Computed values

compound & space group & system & method & remark & electron band mass [m0] \\
\hline
Sc5AlN6 & P31m & on the lattice of Ga5AlN6 & r2SCAN & - & 1.00 \\
GeSn₅N₈ & F4̄3m, No. 216 & +3% strain along the [001] axis, no transverse cell relaxation & r2SCAN & - & 0.10 \\
MgSiO3 & C2/m & - & PBE & - & 0.43 \\
HgPbSeTe & R3m, No. 160 & - & LAK & - & 0.07 \\
GaAlO₃ & Cm, No. 8 & (100) plane strained biaxially by -2.4% & LAK & - & 0.35 \\
Y₂ScAlO₆ & P4/mmm, No. 123 & - & PBE & - & 0.51 \\
CaCdZn₂O₄ & Amm2, No. 38 & (010) plane strained biaxially by +3% & PBEsol+SOC & - & 0.18 \\
Li₂TiWO₆ & R3, No. 146 & - & PBEsol & doubtful & 1.39 \\
MgLaYO₄ & I4mm, No. 107 & at p = 4 GPa & MS2 & - & 0.52 \\
BaAl₂B₂O₇ & R32, No. 155 & (0001) plane strained biaxially by +1.5% & PBEsol & - & 0.53 \\
Cu2InAlO4 & P2/m & - & revTPSS & - & 0.56 \\
AlIn2GaAs4 & P-42m & - & r2SCAN & - & 0.05 \\